Calculated properties

Calculations on ordered Cd0.5Hg0.5S (C2) with rVV10 yield a mean separation ⟨d⟩ between mercury and its 2 closest neighbors of 2.469 Å and a mean separation ⟨d⟩ between cadmium and its 2 closest neighbors of 2.544 Å.

With r2SCAN, we obtain for CdCl8HgPdRb2 (Cm) a mean separation ⟨d⟩ between mercury and its 2 closest neighbors of 2.366 Å and a mean separation ⟨d⟩ between cadmium and its 2 closest neighbors of 2.428 Å.